optB88-vdW run on monoclinic C6H6IP [P2_1/m], [010] axis strained uniaxially by -1.6% finished: harmonic average of the effective mass of holes over crystal directions = 2.848 m0
vdW-DF2 run on hexagonal intermetallic Nb3Ni2 [P6_3/mmc] finished: density of states N(E) averaged over approximately EF ± 0.2 eV = 1.279 states/eV per atom
PET-OMat-S (machine-learned potential) run on rhombohedral niobium cobalt nickel silicide Nb2CoNiSi2 [R-3m] finished: elastic stiffness constant C44 = 58.93 GPa, Hill-averaged Poisson ratio = 0.358, longitudinal sound speed in the polycrystalline material = 5.922 km s⁻¹, vt (polycrystal) = 2.782 km s⁻¹, Debye temperature from elastic wave velocities = 373.8 K
PET-OMat-S (machine-learned potential) run on monoclinic intermetallic Y2Ag2Cd3 [C2/m] finished: modulus of rigidity (Hill average) = 23.72 GPa, Young's modulus (Voigt–Reuss–Hill average) = 63.34 GPa, Hill-averaged Poisson ratio = 0.335, longitudinal sound speed in the polycrystalline material = 3.575 km s⁻¹, vt (polycrystal) = 1.781 km s⁻¹, Debye temperature from elastic wave velocities = 208.7 K